First-principles data

* h-boron nitride (P6$_3$/mmc, No. 194), defect pair of a N antisite on the B site and a B antisite on the N site, at the measured lattice, charge +1, spin 1/2, about Cs symmetry, nucleus: B with 3 N at 1.39 to 1.55 Å, 2.45 Å from the atom with the most spin: r²SCAN on HSE06 geometries (remark: in a test radical the isotropic part was over 25% off the all-electron value) isotropic ¹¹B hyperfine coupling a -10.6 MHz, axial ¹¹B hyperfine coupling b (A∥ = a + 2b) -1.19 MHz